Task: estimate the HSE06 on r²SCAN geometries result for an In atom (bonded to 6 O; 2.56 Å from the defect) at interstitial H (charge -1; as a hydroxyl; nearest metals In at 2.4 Å, Ga at 2.6 Å, In at 2.6 Å, In at 2.7 Å and In at 2.8 Å) in amorphous In-Ga oxide (In:Ga = 3:1) (remark: such values missed their lab check, which had only other elements; a learned potential made the glass; it may ionize in a larger cell; metals trap two of the electrons, and in HSE06 such forms are almost never as stable as charge +1).
Answer: ¹¹⁵In nuclear quadrupole coupling constant (C_Q) 118 MHz

Task: estimate the DFT (r2SCAN) result for an In atom (bonded to 5 O; 2.93 Å from the defect) at interstitial H (charge -1; as a hydroxyl; nearest metals Ga at 2.4 Å, Ga at 2.5 Å, Ga at 2.5 Å, In at 2.9 Å and Ga at 3.2 Å) in a-In-Ga-O (cation ratio In:Ga = 1:2) (remark: such values missed their lab check, which had only other elements; a learned potential made the glass; metals trap two of the electrons, and in HSE06 such forms are almost never as stable as charge +1).
Answer: ¹¹⁵In nuclear quadrupole coupling constant (C_Q) 357 MHz and asymmetry parameter of the nuclear quadrupole interaction 0.26

Q: What does LAK on r²SCAN geometries give for an In atom (with a share of the trapped electrons; neighbours O at 2.17, 2.18, 2.50 and 2.53 Å; nearest metal Zn at 2.66 Å; 1.79 Å from the defect) at an O vacancy holding one H (charge -1; as H on metal; the missing O was bonded to 1 In and 3 Zn; nearest metals Zn at 1.7 Å, In at 1.8 Å, Zn at 2.2 Å, Zn at 2.5 Å and Zn at 3.5 Å) in amorphous multicomponent oxide with In, Ga and Zn cations in a mole ratio of 1:1:2 (remark: such values missed their lab check, which had only other elements; a learned potential made the glass; it may ionize in a larger cell; metals trap two of the electrons, and in HSE06 such forms are almost never as stable as charge +1; the sign means little, as η is near 1)?
A: The ¹¹⁵In nuclear quadrupole coupling constant (C_Q) is -266 MHz and the asymmetry parameter of the nuclear quadrupole interaction is 0.99.

Task: estimate the LAK on r²SCAN geometries result for an In atom (bonded to 5 O at 2.10 to 2.23 Å) in amorphous In-Ga-Zn oxide (In:Ga:Zn = 5:1:6) (defect-free, quenched sample 7) (remark: such values missed their lab check, which had only other elements; a learned potential made the glass).
Answer: ¹¹⁵In nuclear quadrupole coupling constant (C_Q) 167 MHz

Q: What does DFT (r2SCAN) give for an In atom (bonded to 6 O; 3.71 Å from the defect) at interstitial H (charge -1; as a hydroxyl; nearest metals In at 2.2 Å, In at 2.5 Å, Zn at 2.5 Å, In at 2.9 Å and Zn at 3.2 Å) in amorphous In-Zn oxide (In:Zn = 2:1) (remark: such values missed their lab check, which had only other elements; a learned potential made the glass; it may ionize in a larger cell; metals trap two of the electrons, and in HSE06 such forms are almost never as stable as charge +1)?
A: The ¹¹⁵In nuclear quadrupole coupling constant (C_Q) is 67 MHz and the asymmetry parameter of the nuclear quadrupole interaction is 0.88.

Q: What does LAK on r²SCAN geometries give for an In atom (bonded to 5 O; 3.83 Å from the defect) at interstitial H (charge +1; as a hydroxyl; nearest metals Zn at 2.4 Å, Zn at 2.5 Å, Zn at 2.5 Å, In at 2.6 Å and In at 2.7 Å) in amorphous multicomponent oxide with In, Ga and Zn cations in a mole ratio of 5:1:3 (remark: such values missed their lab check, which had only other elements; a learned potential made the glass; the structure isn't a minimum in HSE06; includes a lasting rearrangement of the glass; the sign means little, as η is near 1)?
A: The ¹¹⁵In nuclear quadrupole coupling constant (C_Q) is -267 MHz.

Task: estimate the HSE06 on r²SCAN geometries result for an In atom (bonded to 5 O; 3.42 Å from the defect) at interstitial H (charge -1; as H on metal; nearest metals Zn at 1.7 Å, In at 1.9 Å, In at 2.3 Å, In at 3.1 Å and In at 3.4 Å) in a-In-Zn-O (cation ratio In:Zn = 5:1) (remark: such values missed their lab check, which had only other elements; a learned potential made the glass; usually not the lowest form at this charge).
Answer: ¹¹⁵In nuclear quadrupole coupling constant (C_Q) 141 MHz

Q: What does HSE06 on r²SCAN geometries give for an In atom (bonded to 5 O; 3.89 Å from the defect) at an O vacancy (charge +2; the missing O was bonded to 4 In; nearest metals In at 2.3 Å, In at 2.5 Å, In at 2.5 Å, In at 2.7 Å and In at 3.7 Å) in amorphous In₂O₃ (a-In₂O₃) (remark: such values missed their lab check, which had only other elements; a learned potential made the glass)?
A: The ¹¹⁵In nuclear quadrupole coupling constant (C_Q) is -239 MHz.

Q: What does HSE06 on r²SCAN geometries give for an In atom (bonded to 6 O; 3.96 Å from the defect) at interstitial H (charge +1; as a hydroxyl; nearest metals Ga at 2.4 Å, In at 2.6 Å, Ga at 2.6 Å, In at 2.9 Å and In at 2.9 Å) in amorphous multicomponent oxide with In, Ga and Zn cations in a mole ratio of 3:1:1 (remark: such values missed their lab check, which had only other elements; a learned potential made the glass; the sign means little, as η is near 1)?
A: The ¹¹⁵In nuclear quadrupole coupling constant (C_Q) is -234 MHz.

Task: estimate the LAK on r²SCAN geometries result for an In atom (bonded to 6 O at 2.03 to 2.42 Å) in amorphous multicomponent oxide with In, Ga and Zn cations in a mole ratio of 2:1:1 (pristine structure from quench run 8) (remark: such values missed their lab check, which had only other elements; a learned potential made the glass; the sign means little, as η is near 1).
Answer: ¹¹⁵In nuclear quadrupole coupling constant (C_Q) -342 MHz

Task: estimate the r²SCAN with semicore states result for an In atom (bonded to 6 O at 2.12 to 2.48 Å) in a-In-Ga-O (cation ratio In:Ga = 2:1) (pristine structure from quench run 5) (remark: such values missed their lab check, which had only other elements; a learned potential made the glass).
Answer: ¹¹⁵In nuclear quadrupole coupling constant (C_Q) 284 MHz

Task: estimate the HSE06 on r²SCAN geometries result for an In atom (bonded to 6 O; 3.64 Å from the defect) at an O vacancy holding one H (charge -1; as H on metal; the missing O was bonded to 4 Zn; nearest metals Zn at 1.9 Å, Zn at 1.9 Å, Zn at 2.0 Å, Zn at 2.5 Å and In at 3.0 Å) in amorphous In-Zn oxide (In:Zn = 1:5) (remark: such values missed their lab check, which had only other elements; a learned potential made the glass; it may ionize in a larger cell; metals trap two of the electrons, and in HSE06 such forms are almost never as stable as charge +1; the sign means little, as η is near 1).
Answer: ¹¹⁵In nuclear quadrupole coupling constant (C_Q) -199 MHz

Q: What does HSE06 on r²SCAN geometries give for an In atom (bonded to 5 O; 3.35 Å from the defect) at interstitial H (charge -1; as H on metal; nearest metals Ga at 1.6 Å, In at 2.3 Å, Zn at 2.7 Å, In at 2.8 Å and In at 3.3 Å) in amorphous In-Ga-Zn oxide (In:Ga:Zn = 3:2:1) (remark: such values missed their lab check, which had only other elements; a learned potential made the glass; usually not the lowest form at this charge)?
A: The ¹¹⁵In nuclear quadrupole coupling constant (C_Q) is 261 MHz.

Task: estimate the HSE06 on r²SCAN geometries result for an In atom (neighbours O at 2.04, 2.09, 2.18, 2.19 and 2.33 Å; nearest metal Zn at 3.15 Å; 2.38 Å from the defect) at an O vacancy (charge +2; the missing O was bonded to 1 In, 1 Ga and 1 Zn; nearest metals Zn at 2.2 Å, In at 2.4 Å, Ga at 2.7 Å, Ga at 3.2 Å and Ga at 3.8 Å) in amorphous In-Ga-Zn oxide (In:Ga:Zn = 1:4:1) (remark: such values missed their lab check, which had only other elements; a learned potential made the glass).
Answer: ¹¹⁵In nuclear quadrupole coupling constant (C_Q) -369 MHz and asymmetry parameter of the nuclear quadrupole interaction 0.80

Task: estimate the r²SCAN with semicore states result for an In atom (bonded to 5 O at 2.08 to 2.20 Å) in a-In-Zn-O (cation ratio In:Zn = 1:1) (pristine structure from quench run 6) (remark: such values missed their lab check, which had only other elements; a learned potential made the glass; the sign means little, as η is near 1).
Answer: ¹¹⁵In nuclear quadrupole coupling constant (C_Q) 158 MHz

Task: estimate the DFT (r2SCAN) result for an In atom (bonded to 6 O; 3.62 Å from the defect) at interstitial H (charge -1; as a hydroxyl; nearest metals Zn at 2.4 Å, Zn at 2.5 Å, Ga at 2.9 Å, Ga at 3.2 Å and In at 3.3 Å) in amorphous In-Ga-Zn oxide (In:Ga:Zn = 3:1:2) (remark: such values missed their lab check, which had only other elements; a learned potential made the glass; it may ionize in a larger cell; metals trap two of the electrons, and in HSE06 such forms are almost never as stable as charge +1; includes a lasting rearrangement of the glass; the sign means little, as η is near 1).
Answer: ¹¹⁵In nuclear quadrupole coupling constant (C_Q) 54 MHz and asymmetry parameter of the nuclear quadrupole interaction 0.98